Computed values

Compound	Symmetry	Case	Functional	Remark	Result
zinc-blende GaAs	F-43m	Na on Ga's site, charge -2, atom: As with 3 Ga at 2.39 Å and 1 Na at 2.60 Å, 2.6 Å from the defect	PBEsol ΔSCF on r²SCAN geometries	such values missed their lab check; one k-point can split like atoms by about 0.3 eV	As 3d core-level binding energy shift from the defect-free crystal -1.13 eV
diamond cubic silicon	-	C interstitial defect adjacent to a substitutional As impurity (C_{i}–As_{Si}), charge +1, atom: As with 4 Si at 2.39 to 2.42 Å, part of the defect	HSE06 ΔSCF on r²SCAN geometries	such values missed their lab check; one k-point can split like atoms by about 0.3 eV	As 3d BE shift referenced to the arsenic-on-silicon defect with charge +1 -0.27 eV
As-terminated In0.5Ga0.5As(001)/Al2O3 heterostructure	-	As atom (bonded to 2 Ga at 2.40 to 2.50 Å and 2 In at 2.64 to 2.72 Å; 3.2 Å from the defect's centre; 4.0 Å into the In0.5Ga0.5As from the interface) at O on As's site with added H (charge +2; 3.0 Å into the In0.5Ga0.5As from the interface) in a stack	HSE06 ΔSCF	atoms' shifts narrowly missed their lab check; one small model of the interface; the alloy is an ordered stand-in	As 3d BE shift vs. the same atom without the defect 0.57 eV